{"formula": "MnAg5", "sg": "No. 65", "xc": "r2SCAN", "heat of formation [eV per atom]": 0.0}
{"formula": "MnTiVS4", "sg": "No. 8", "xc": "PBEsol", "lattice parameter a [angstrom]": 12.21, "lattice constant b [angstrom]": 3.240, "lattice parameter c [angstrom]": 5.819, "density ρ [g cm⁻³]": 4.514, "average nearest-neighbor distance [angstrom]": 2.313, "angle between the a and c axes of the conventional cell [deg]": 115.7}
{"formula": "Co8P8Te5Se3", "sg": "P1", "xc": "PBEsol", "remark": "doubtful: the gap is so narrow that the bands may be inverted", "electron effective mass m* [m_0]": 1.47}
{"formula": "Sc5Co", "sg": "No. 12", "case": "+1% (001) biaxial strain, out-of-plane dimension fixed", "xc": "r2SCAN", "average nearest-neighbor distance [angstrom]": 2.782, "minimum distance from Co to its nearest neighbors [angstrom]": 2.634, "longest Co bond length in the first coordination shell [angstrom]": 2.816}
{"formula": "cubic GeTiO3", "xc": "mBJ", "remark": "doubtful", "electron effective mass m* [m_0]": 0.77}
{"formula": "Li2AgF3", "sg": "No. 164", "case": "3 GPa", "xc": "AM05", "volume per atom [Å³ per atom]": 10}
{"formula": "NpPd2Ge2", "sg": "No. 139", "xc": "HISS", "remark": "doubtful: it relaxed to a cell whose proportions differ from the given one's by over 8%", "density of electronic states g(E) within roughly 0.2 eV on either side of the Fermi level [states/eV per atom]": 0.371, "spin polarization P close to the Fermi level [%]": -12.44, "max. atomic spin moment m_s [μB]": 3.939}
{"formula": "BaFePtP2", "sg": "No. 22", "case": "ε_[110] = -4.5%, uniaxial", "xc": "rev-vdW-DF2", "magnetization M [μB per atom]": 0.0}
{"formula": "ordered Sc1.5Ga0.5N", "sg": "No. 194", "xc": "PET-OMat-S (machine-learned potential)", "G_H [GPa]": 83.76, "Hill-averaged Young's modulus [GPa]": 203.9, "elastic stiffness coefficient c11 [GPa]": 250.8, "elastic stiffness coefficient c12 [GPa]": 72.88, "elastic stiffness coefficient c13 [GPa]": 51.54, "elastic stiffness coefficient c33 [GPa]": 231.4}
{"formula": "ordered TiS0.5Te0.75Se0.75", "sg": "No. 6", "case": "at the lattice parameters of W4S2Te3Se3", "xc": "r²SCAN+rVV10", "density of electronic states g(E) within roughly 0.4 eV on either side of the Fermi level [states/eV per atom]": 0.652}
{"formula": "CaO6I2", "sg": "No. 15", "xc": "r²SCAN+rVV10", "remark": "doubtful", "hole effective mass (harmonic mean over directions) [m_0]": 2.053}
{"formula": "NbIrSi", "sg": "Pnma", "xc": "HSE06", "calculated energy gap [eV]": 0.0}
{"formula": "AlB3Sb4", "sg": "No. 160", "xc": "PBEsol", "volume per atom [Å³ per atom]": 20}
{"formula": "B5P2AsSb2", "sg": "No. 160", "case": "R3m atomic arrangement with 12% mixed pairs", "xc": "HSE06", "volume per atom [Å³ per atom]": 14}
{"formula": "SrTeWO6", "sg": "No. 143", "case": "at the lattice parameters of BaTeWO6", "xc": "PBEsol", "G_H [GPa]": 24.36, "Hill-averaged Young's modulus [GPa]": 62.26, "elastic stiffness coefficient c11 [GPa]": 112.4, "elastic stiffness coefficient c12 [GPa]": 58.95, "elastic stiffness coefficient c13 [GPa]": 19.49}
{"formula": "Ge2Si11C", "sg": "No. 44", "case": "6 GPa", "xc": "r2SCAN", "lattice parameter a [angstrom]": 3.688, "lattice constant b [angstrom]": 3.692, "lattice parameter c [angstrom]": 36.70, "density ρ [g cm⁻³]": 3.099, "average nearest-neighbor distance [angstrom]": 2.246, "minimum distance from Ge to its nearest neighbors [angstrom]": 2.314}
{"formula": "AlO (aluminium(II) oxide)", "sg": "No. 44", "case": "-3% equibiaxial strain in (010)", "xc": "LAK", "electron effective mass m* [m_0]": 0.66}
{"formula": "K2Te5", "sg": "No. 12", "xc": "r2SCAN", "volume per atom [Å³ per atom]": 38}
{"formula": "Hf3NbRh12", "sg": "No. 229", "xc": "PBEsol+DMFT", "maximum PM-phase persistent d-shell moment [μB]": 0.065, "maximum equal-time d-shell moment [μB]": 1.706, "quasiparticle mass enhancement factor m*/m_b": 1.124}
{"formula": "PbZn4Te5", "sg": "I4/mmm", "xc": "MACE-MPA-0 (machine-learned potential)", "wavenumber of the lowest-lying optical phonon at the Brillouin zone centre (negative if imaginary) [1/cm]": -80.22}
{"formula": "Zr3PtS8", "sg": "No. 164", "xc": "vdW-DF2", "calculated energy gap [eV]": 0.8}
{"formula": "NbW3Ni4Ge4", "sg": "No. 6", "xc": "HSE06", "calculated energy gap [eV]": 0.0}
{"formula": "ordered Hf0.25Zr0.75O2", "sg": "No. 1", "xc": "MACE-MPA-0 (machine-learned potential)", "wavenumber of the lowest-lying optical phonon at the Brillouin zone centre (negative if imaginary) [1/cm]": 112.2}
{"formula": "LiAuSe", "sg": "No. 63", "xc": "PBEsol", "wavenumber of the lowest-lying optical phonon at the Brillouin zone centre (negative if imaginary) [1/cm]": 28.84}
{"formula": "In6CN2", "sg": "C2/m", "xc": "MACE-MPA-0 (machine-learned potential)", "heat of formation [eV per atom]": 0.5}
{"formula": "SnZnSSe", "sg": "P63mc", "xc": "SCAN", "hole effective mass (harmonic mean over directions) [m_0]": 0.540}
{"formula": "ordered In0.25Al0.75P0.75As0.25", "sg": "No. 156", "xc": "PBEsol", "heat of formation [eV per atom]": -0.4}
{"formula": "Mg4RhPd2Ag", "sg": "No. 166", "case": "+2% equibiaxial strain in (0001)", "xc": "r2SCAN", "strain along the (0001) plane normal [%]": -1.093}
{"formula": "CClF3", "sg": "Cmc21", "case": "at 1.5 GPa", "xc": "HSE06+D3", "calculated energy gap [eV]": 8.8}
{"formula": "orthorhombic perovskite strontium molybdenum trioxide", "sg": "No. 74", "case": "ε_[001] = +1.5%, uniaxial", "xc": "WC", "remark": "doubtful", "density of electronic states g(E) within roughly 0.2 eV on either side of the Fermi level [states/eV per atom]": 0.393}
{"formula": "Ta2NbVC3", "sg": "No. 8", "xc": "LAK", "remark": "doubtful: it includes the strain energy of another functional's geometry", "heat of formation [eV per atom]": -0.6}
{"formula": "Ga4Al2As3Bi3", "sg": "No. 156", "case": "at the lattice parameters of Ga4Al2As3Sb3", "xc": "HSE06", "calculated energy gap [eV]": 0.0}